Within r²SCAN+D3(BJ), a sheet of Sn3S4Se2 (remark: doubtful) is found to have an EA of 5.1 eV.